First-principles data

Formula; Space group; Case; Functional; Remark; Magnetic moment [μ_B/atom]
RbTlMnO4; P1; -; r²SCAN; -; 0.14
Co3SeGe2S; R3m; with the lattice vectors of Co3SeSn2S; GGA-PBEsol; -; 0.07
CrCuSeTe; P3m1; -; GGA-PBE; -; 0.76
Pb2TiRuO6; Pmm2; +1.6% biaxial (001) strain at constant perpendicular cell length; vdW-DF-cx; -; 0.06
MnAu; Pm-3m; uniaxially strained by +1% along [001], zero transverse strain; LDA; -; 0.00
LaMnPS; P4/nmm; at 8 GPa; r2SCAN+rVV10; -; 0.47
HoAs; Fm-3m; ε_biax = -3% in the (110) plane; GGA-PBE; not the ground state; 1.92
NiIn; P3m1; on the lattice of AgIn; r²SCAN; -; 0.24
HfTi4Cr2N7; R3m; -; GGA-PBE; -; 0.32
Cr2F5; C2/c; AFM, alternating (001) planes; HSE03; -; 0.00
BaFe2HfO6; R3; -; PBE+U; -; 0.00
Fe6PtPd; P4/mmm; -; r²SCAN; -; 2.27
BiMn2VO7; Cm; ε_biax = -1% in the (001) plane; LAK; -; 0.73
layered Li2MnO3; -; -; LAK; not the ground state; 0.50
HfPtVTe6; P3m1; -; PBE+D3(BJ); -; 0.17
VSeTe; P-6m2; ε_biax = -3.6% in the (0001) plane; LDA; -; 0.22